trigonal Cs3GdSb2O6 (space group P-3m1, trigonal) by r²SCAN => theoretical VBM–CBM gap 3.09 eV